{"compound": "Na2SrGeS4", "space_group": "R3c", "method": "r2SCAN meta-GGA", "bulk modulus [GPa]": 32}
{"compound": "Fe3La4NiO12", "space_group": "P-1, no. 2", "method": "r2SCAN+U", "bulk modulus [GPa]": 167}
{"compound": "C6Nb5Zr", "space_group": "C2/m, no. 12", "method": "r2SCAN meta-GGA", "bulk modulus [GPa]": 298}
{"compound": "PtRh3Sn4", "space_group": "Pm, no. 6", "method": "r2SCAN meta-GGA", "bulk modulus [GPa]": 127}
{"compound": "S2SnTa", "space_group": "P6_3/mmc, no. 194", "method": "r2SCAN meta-GGA", "bulk modulus [GPa]": 79}
{"compound": "Hf2In", "space_group": "I4/mmm, no. 139", "method": "r2SCAN meta-GGA", "bulk modulus [GPa]": 115}
{"compound": "spinel CdS4Y2", "space_group": "Fd-3m, no. 227", "method": "r2SCAN+rVV10", "bulk modulus [GPa]": 70}
{"compound": "AuFePd6", "space_group": "P4/mmm, no. 123", "method": "r2SCAN meta-GGA", "bulk modulus [GPa]": 180}